tetragonal Sc₅GeTe₄(1 0 0) surface (I4/m), slab thickness = 18.2 Å by GGA-PBEsol -> calculated band gap 0.00 eV
Mg2LaPd2 (I4/mmm) by rVV10 -> calculated band gap 0.00 eV
tetragonal RhCu₄Zn₅(1 1 0) surface (P4/mmm), slab thickness = 6.3 Å by HSE -> calculated band gap 0.00 eV
Cs2Li2TiSe4 (C222) by r2SCANh -> calculated band gap 2.93 eV
orthorhombic Na₃AsS₄ (Pmn2₁) by M08-HX -> calculated band gap 5.46 eV
orthorhombic LaFeSi₂(1 0 0) surface (Cmcm), slab thickness = 6.2 Å by optB88-vdW -> calculated band gap 0.00 eV
tetragonal CaYRh₂(1 1 0) surface (P4/mmm), slab thickness = 7.1 Å by HSE03 -> calculated band gap 0.00 eV
Zr3Ru2Sn3 (P-62m) by TM -> calculated band gap 0.00 eV